LiAgScAlSe4 (Ama2) by HSE06 hybrid DFT -> volumetric mass density 4.060 g/cc, average nearest-neighbour interatomic distance 2.433 Å, lattice parameter a 8.210 Å, unit-cell parameter b 8.453 Å, c lattice constant 11.85 Å
Zn2HfSnO6 (R3) by HSE06 hybrid DFT (remark: doubtful: it includes the strain energy of another functional's geometry) -> formation energy -2.22 eV per atom